Computed values

freieslebenite AgPbS3Sb / r²SCAN shifted to the HSE06 gap / refractive index at long wavelengths 3.00 / electronic permittivity 9.01 / refractive index at 589 nm 3.55 / birefringence at long wavelengths 0.135 / birefringence at 589 nm 0.241 / onset of direct absorption at 1 per μm 2.17 eV
Co2CuLi2O6 in C2/m / r²SCAN+U shifted to the HSE06 gap / refractive index at long wavelengths 2.87 / electronic permittivity 8.25 / refractive index at 589 nm 3.20 / birefringence at long wavelengths 0.736 / birefringence at 589 nm 2.078 / onset of direct absorption at 1 per μm 1.51 eV
TmAcW2N6 in C2/c / r²SCAN shifted to the HSE06 gap / refractive index at long wavelengths 2.54 / electronic permittivity 6.45 / refractive index at 589 nm 2.68 / birefringence at long wavelengths 0.130 / birefringence at 589 nm 0.144 / Abbe number 14
Ni3PtO2(BO3)2 in C2/m / r²SCAN+U shifted to the HSE06 gap / refractive index at long wavelengths 2.13 / electronic permittivity 4.55 / refractive index at 589 nm 2.22 / birefringence at long wavelengths 0.122 / birefringence at 589 nm 0.147 / Abbe number 18